Calculated properties

Calculations on a neutral P atom on N's site in H-covered GaN(0001) (H on three top atoms in four, 1.05 nm² cell) with r²SCAN+rVV10 (remark: this method missed its lab check; includes a rearrangement of the surface) yield a segregation energy from the sixth atomic layer to the fourth atomic layer (negative if favourable) of -0.28 eV.
With rev-vdW-DF2//r²SCAN+rVV10, we obtain for a neutral Sb atom on N's site in clean GaN(0001)-2×2 with Ga adatoms (1.05 nm² cell) (remark: r2SCAN+rVV10 missed its lab check; includes a rearrangement of the surface) a segregation energy from the sixth atomic layer to the fourth atomic layer (negative if favourable) of -0.78 eV.